DFT results

[PBE0-D3(BJ)//ωB97X-D3(BJ)] gas-phase dissociative ionization e⁻ + Cu(dmap) → Cu⁺ + dmap + 2 e⁻, dmap: 1-dimethylamino-2-propoxo (remark: not checked against measurements): E_th (thermochemical, 0 K) = 10.77 eV
[rev-vdW-DF2//r²SCAN+rVV10] clean (110) facet of W, reaction [C4H3N]H* + HfCp(NMe2)3 → [C4H3N]Hf(C5H5)(NMe2)2* + HNMe2 (HfCp(NMe2)3 = (cyclopentadienyl)tris(dimethylamido)hafnium) at a full inhibitor layer of pyrrole (bound by pyrrole → C4H4N* + ½ H2; 4.7 per nm²), surface cell area 1.48 nm² (remark: not checked against measurements; an unconfirmed saddle): E_TS relative to the separated reactants = 0.64 eV, E_a from the adsorbed state = 1.57 eV
[B2GP-PLYP-D3(BJ)//ωB97X-D3(BJ)] gas-phase dissociative electron attachment e⁻ + Ti(NMe2)(OH)3 → Ti(OH)3 + NMe2⁻ (remark: not checked against measurements): E_th (thermochemical, 0 K) = 2.68 eV
[RPBE ΔSCF on r²SCAN+rVV10 geometries] bare Mo(110), O atom (bonded to C, and to 3 Mo of the surface) of intact adsorbed acetic acid, coverage 0.89 per nm²: O 1s core-level binding energy relative to E_F (calibrated against one experimental peak) = 531.80 eV